DFT results

Within HSE06, Er on Ga's site in GaAlSb2 (space group P-4m2) (an ordered alloy) is found to have a distance from the Er atom to its nearest neighbour, Sb (charge 0) of 2.92 Å and a displacement of the Er atom from the lattice site (charge 0) of 0.05 Å.